Simulation summary

compound & space group & method & remark & result \\
\hline
C₂N₂NbTi₃ & Cmmm & GFN1-xTB (tight binding) & - & compression modulus 255 GPa \\
CoMo₃ & Cmmm & DFT-HSE06 & doubtful: it includes the strain energy of another functional's geometry & formation energy per atom 0.31 eV/atom \\